## w-AlN, substitutional B impurity at the Al site paired with an Al-site vacancy, charge 0, spin 3/2, about C1 symmetry, nucleus: Al with 4 N at 1.86 to 1.93 Å, 3.57 Å from the atom with the most spin
DD-PBE0 on HSE06 geometries results
remark: the isotropic part lacks core polarization
²⁷Al isotropic hyperfine coupling constant: -8.69 MHz
axial hyperfine coupling constant b of ²⁷Al with A∥ = a + 2b: 0.38 MHz

## wurtzite GaN [P63mc], Al on Ga's site next to a vacancy of Ga, charge 0, spin 3/2, about Cs symmetry, nucleus: Al with 4 N at 1.87 to 1.91 Å, part of the defect, 4.7 Å from the atom with the most spin
HSE06 hybrid DFT results
remark: the isotropic part lacks core polarization
²⁷Al isotropic hyperfine coupling constant: -7.41 MHz
axial hyperfine coupling constant b of ²⁷Al with A∥ = a + 2b: 0.37 MHz

## α-Al<sub>2</sub>O<sub>3</sub> [R-3c], substitutional Si impurity at the Al site paired with an Al-site vacancy, charge 0, spin 1, about C1 symmetry, nucleus: Al with 6 O at 1.84 to 1.99 Å, 1.87 Å from the atom with the most spin, mean of 2 alike
DD-PBE0 on HSE06 geometries results
remark: the isotropic part lacks core polarization
²⁷Al isotropic hyperfine coupling constant: -9.95 MHz
axial hyperfine coupling constant b of ²⁷Al with A∥ = a + 2b: 0.67 MHz

## diamond cubic Si, Al substitutional paired with a N substitutional, charge -1, spin 1/2, about Cs symmetry, nucleus: Al with 1 N at 1.95 Å and 3 Si at 2.45 to 2.50 Å, part of the defect, 3.67 Å from the atom with the most spin
DD-PBE0 on HSE06 geometries results
remark: the isotropic part lacks core polarization
²⁷Al isotropic hyperfine coupling constant: -4.76 MHz
axial hyperfine coupling constant b of ²⁷Al with A∥ = a + 2b: 0.70 MHz

## monoclinic HfO<sub>2</sub> [P2<sub>1</sub>/c], substitutional Al impurity at the Hf site paired with a substitutional F impurity at the O site, charge +1, spin 1/2, on the O site with 3 Hf at a mean 2.08 Å, about C1 symmetry, nucleus: Al with 5 O at 1.84 to 2.00 Å, part of the defect, 2.91 Å from the atom with the most spin
r2SCAN on HSE06 geometries results
remark: a lower, rearranged state exists; the isotropic part lacks core polarization
²⁷Al isotropic hyperfine coupling constant: -4.28 MHz
axial hyperfine coupling constant b of ²⁷Al with A∥ = a + 2b: 0.41 MHz

## beta-Ga<sub>2</sub>O<sub>3</sub>, substitutional Al impurity at the Ga site paired with interstitial O, charge -1, spin 1/2, on the Ga site with 6 O at a mean 2.00 Å, about C1 symmetry, nucleus: Al with 6 O at 1.81 to 2.02 Å, part of the defect, 3.47 Å from the atom with the most spin
PBEsol on HSE06 geometries results
remark: this charge is never the stable one; the isotropic part lacks core polarization
²⁷Al isotropic hyperfine coupling constant: -2.45 MHz
axial hyperfine coupling constant b of ²⁷Al with A∥ = a + 2b: 1.06 MHz

## alpha-quartz SiO<sub>2</sub>, substitutional Al impurity at the Si site paired with a substitutional F impurity at the O site, charge +1, spin 1/2, about C1 symmetry, nucleus: Al with 3 O at 1.65 to 1.72 Å and 1 F at 1.81 Å, part of the defect, 1.72 Å from the atom with the most spin
PBEsol on HSE06 geometries results
remark: HSE06, which gave the structure, may spread the hole too far; the isotropic part lacks core polarization
²⁷Al isotropic hyperfine coupling constant: -21.0 MHz
axial hyperfine coupling constant b of ²⁷Al with A∥ = a + 2b: 0.46 MHz

## InGaZnO4 [P2/m], Al on Ga's site next to a vacancy of Ga, Ga and Zn ordered in rows, charge -2, spin 1/2, about Cs symmetry, nucleus: Al with 5 O at 1.81 to 1.91 Å, part of the defect, 1.83 Å from the atom with the most spin
r2SCAN on HSE06 geometries results
remark: the isotropic part lacks core polarization
²⁷Al isotropic hyperfine coupling constant: -27.7 MHz
axial hyperfine coupling constant b of ²⁷Al with A∥ = a + 2b: 0.57 MHz